{"compound": "Y3NbRu4", "space_group": "P4/mmm", "method": "DFT-r2SCAN", "CIELAB lightness L*": 76, "color coordinate a*": 1, "b*": 4, "CIE 1976 a,b chroma": 4}
{"compound": "Al1 Zn4 Zr5", "space_group": "P4/mmm", "method": "DFT-r2SCAN", "CIELAB lightness L*": 80, "color coordinate a*": -2, "b*": 2, "CIE 1976 a,b chroma": 3}
{"compound": "Zr5Ti5Ge6", "space_group": "Amm2", "method": "DFT-r2SCAN", "CIELAB lightness L*": 78, "color coordinate a*": -2, "b*": 5, "CIE 1976 a,b chroma": 5}
{"compound": "Ca2Sc2Si2O", "space_group": "I4/mmm", "method": "DFT-r2SCAN", "CIELAB lightness L*": 68, "color coordinate a*": 3, "b*": -7, "CIE 1976 a,b chroma": 8}
{"compound": "Mg1 Sc1 Sn1 Zn1", "space_group": "Pmmm", "method": "DFT-r2SCAN", "CIELAB lightness L*": 81, "color coordinate a*": -1, "b*": 1, "CIE 1976 a,b chroma": 1}
{"compound": "Mg2 Pd2 Sn2 Sr1", "space_group": "R-3m", "method": "DFT-r2SCAN", "CIELAB lightness L*": 72, "color coordinate a*": 13, "b*": 24, "CIE 1976 a,b chroma": 27}
{"compound": "Al1 Ca2 Ga6", "space_group": "P-3m1", "method": "DFT-r2SCAN", "CIELAB lightness L*": 86, "color coordinate a*": -2, "b*": 1, "CIE 1976 a,b chroma": 2}
{"compound": "Nb5ZnSn3", "space_group": "P63/mcm", "method": "DFT-r2SCAN", "CIELAB lightness L*": 76, "color coordinate a*": 0.00, "b*": 4, "CIE 1976 a,b chroma": 4}
{"compound": "Cu3 Sc1 Zr1", "space_group": "C2/m", "method": "DFT-r2SCAN", "CIELAB lightness L*": 76, "color coordinate a*": 4, "b*": 3, "CIE 1976 a,b chroma": 5}
{"compound": "Heusler Ni2TiGa", "method": "DFT-r2SCAN", "CIELAB lightness L*": 76, "color coordinate a*": -2, "b*": 5, "CIE 1976 a,b chroma": 5}
{"compound": "Al1 Ir2 Mg1", "space_group": "P4/mmm", "method": "DFT-r2SCAN", "CIELAB lightness L*": 73, "color coordinate a*": -3, "b*": -1, "CIE 1976 a,b chroma": 3}
{"compound": "Sr3Pd8Zn", "space_group": "R3m", "method": "DFT-r2SCAN", "CIELAB lightness L*": 78, "color coordinate a*": 3, "b*": 3, "CIE 1976 a,b chroma": 5}